When the ligand transfer F* + GaCl3 → Cl* + GaFCl2, which hands Cl to a top Al atom (originally bonded to 5 F) on alpha-AlF₃ (01-12), 5-fold coordinated site (surface area of 1.92 nm² per cell) is calculated with r2SCAN+rVV10 (remark: not checked against measurements), the energy of the deepest well located, relative to the separated reactants is -2.12 eV.

When an N atom (bonded to 3 Si at 1.69 to 1.79 Å; 4.5 Å from the defect's centre; 0.7 Å into the amorphous Si2N2O from the interface) at an N vacancy (charge -1; 3.2 Å into the amorphous Si2N2O from the interface) in a stack of Si(001) with an overlayer of Si₂N₂O is calculated with HSE06 (remark: one small model of the interface), the IAO-derived net atomic charge q(N) in the ground state is -1.12 e.

We ran r2SCAN+rVV10 on layered hexagonal (held flat) AlN with Zn on 12.5% of the cation sites and Ge on 12.5% of the cation sites (stress-free, one quasi-random Al36Zn6Ge6N48 cell) (remark: not checked against measurements) and found that its a-axis lattice parameter is 3.302 angstrom and its lattice constant c is 4.257 angstrom.

When the band of the Hf-N stretch of N bonded to two C and Hf (mixed with the rock of CH3 bonded to C; 2 modes per cell) at the reacting site after the step Hf(NEtMe)4 → Hf(NEtMe)3* + NEtMe* on clean silicon (100) surface with p(2×2) dimer buckling (in-plane cell area of 1.2 nm²) is calculated with PBEsol (remark: not checked against measurements; the product may have lower forms), the IR intensity per cell with the field normal to the surface is 6.1 km/mol.

We ran RPBE at r2SCAN's lattice on B on Si's site next to C on Si's site in 4H-SiC (P63mc) (4H polytype, charge 0, C1 symmetry) (remark: further local modes may be missing) and found that its carbon–carbon bond distance (shortest in the defect centre) is 1.576 angstrom and its mean separation of the defect's boron atom from 3 neighbouring carbon atoms is 1.646 angstrom.

We ran optB88-vdW//rev-vdW-DF2 on CoCp(CO)2 adsorbed on Si-terminated CoSi2(111) precovered with 6.1 I per nm² (in-plane cell area 1.49 nm²) (remark: the search may have missed a lower arrangement of the layer; a rough estimate, and no saddle; the path's top lies elsewhere) and found that its energy for the molecule to squeeze through the adlayer, with the gas-phase molecule as zero is 0.82 eV.

We ran rev-vdW-DF2 on the reaction TiCpCl3* → TiCl3* + (Cp)* on Si-terminated C54-TiSi2(111) precovered with 7.3 CH3 per nm² (in-plane cell area 1.36 nm²) (remark: this method missed its lab check on clean surfaces' barriers; the surface itself rearranges; the layer rearranges into a lower form than its reference; counts from the reactant's rearranged layer; the top may be too high, as its layer is in a higher form than the reactant's; may include a further rebuilding of the surface; only an estimate, as no saddle converged) and found that its activation energy from the adsorbed reactant is 3.09 eV.

When the wet-etch step in which aqueous NH₂O⁻ breaks the Si-O bond of the SiO₂ cluster model Si(OSiH₃)₃-OH (associative pathway, 3 additional explicit waters, etchant concentration 1 mol/L) is calculated with ωB97M-V/C-PCM//B3LYP-D4 (remark: this method missed its lab check), the Gibbs free energy of the reactant complex relative to the separated reactants at 25 °C is -35.5 kJ mol⁻¹, the Gibbs free energy difference ΔG at 25 °C of transition state 1 (Si-O formation accompanied by H transfer) with respect to the sum of the isolated reactants is 10.9 kJ mol⁻¹, the ΔG_IM relative to the sum of the isolated reactants (adduct intermediate, T = 25 °C) is -13.3 kJ mol⁻¹, the G(TS2) − G(separated reactants) for the Si–O bond-breaking step at 25 °C is 51.7 kJ mol⁻¹ and the Gibbs energy ΔG of the post-reactive complex relative to the reactants at infinite separation (25 °C) is 34.8 kJ mol⁻¹.

We ran RPBE//rev-vdW-DF2 on the reaction HCOOH* → COOH* + H* on Ru(0001) precovered with 1.3 hfac per nm² (1.59 nm² cell, hfac: hexafluoroacetylacetonate) (remark: any barrier to entering the layer is left out) and found that its transition-state energy relative to the gas-phase reactant is 0.36 eV.

We ran rev-vdW-DF2 on the band of the Si-O stretch of OH bonded to Ru and Si (one mode per cell) at the reacting site after the step O-Ru(C5H5)* + H2O → O-Ru(OH)* + CpH (earlier: RuCp2 binds at O-H and loses Cp as CpH) on (101)-oriented alpha-cristobalite SiO₂ with 4.9 Q3 Si-OH surface sites per nm² (in-plane cell area of 1.6 nm²) (remark: the product may have lower forms) and found that its avg. bond length (stretching bonds) is 1.683 angstrom.

When Au on W's site in WC (P-6m2) (rich limits set by the pure elements or spontaneous vacancies, ignoring other compounds) is calculated with r2SCAN (remark: not checked against measurements), the defect formation energy of dissolved Au, W-rich chemical potentials, bulk Au reference is 5.62 eV and the defect formation energy of dissolved Au, C-rich chemical potentials, bulk Au reference is 5.16 eV.

When a 6-atom gold cluster supported on monolayer SnS₂ in the 1T phase (lowest-energy geometry found, no chemical reaction with the support) is calculated with HSE06+D3(BJ)//r2SCAN+rVV10 (remark: the same calculation in r2SCAN+rVV10 missed its lab check; rests on an intact structure that is metastable against reacting with the surface), the E_b = [n E_adatom/slab − E_cluster/slab − (n − 1) E_slab]/n is 0.99 eV.